First-principles data

Q: What does r2SCAN+rVV10 give for the reaction CH3* → CH3(g) (desorption of a radical) at a surface As adatom on otherwise clean InAs(111)B-2×2 (a neighbouring As bears nothing, 1.92 nm² cell)?
A: The d_As-C of the breaking bond, before rupture is 1.99 Å.